Simulation summary

With r²SCAN, we obtain for H at the (11-24)[1-100] symmetric tilt grain boundary in hcp Ru (one solute atom per 0.65 nm²) (remark: not checked against measurements; the host has moments that may be an artifact) a FS segregation energy with the solute in its most stable site on either fracture surface, interstitial site in bulk Ru as zero (negative = bound) of -0.92 eV.

With r²SCAN, we obtain for O at the coincidence interface of Ru(0001) with N-terminated WC-type TaN(0001) (one solute atom per 1.01 nm², matched at 16:13 surface cells, rotated by 13.9°, TaN strained by 2.2% and 2.2%) (remark: not checked against measurements; an idealized interface, with no sites tried inside the TaN; the fracture surfaces are metastable) an E_seg^FS, interstitial solute from bulk Ru to the TaN fracture surface (negative = bound) of -4.84 eV.

Calculations on H at the coincidence interface of Ru(0001) with TiN(001) (one solute atom per 1.01 nm², matched at 16:11 surface cells, rotated by 4.3°, TiN strained by 3.1% and -0.2%) with r²SCAN (remark: not checked against measurements; an idealized interface, with no sites tried inside the TiN) yield a free-surface segregation energy from an interstitial site in bulk Ru (negative if bound), solute on the Ru fracture surface of -0.96 eV.

Calculations on C at the CSL interface of Ru(0001) with two graphene layers (solute coverage of one atom per 0.82 nm², surface unit cells matched 13:16, relative rotation 13.9°, -1% and -1% strain on graphene) with r²SCAN+rVV10 (remark: not checked against measurements; an idealized interface, with no sites tried inside the graphene; may not be fully relaxed) yield a free-surface segregation energy from an interstitial site in bulk Ru (negative if bound), solute on the Ru fracture surface of -1.76 eV.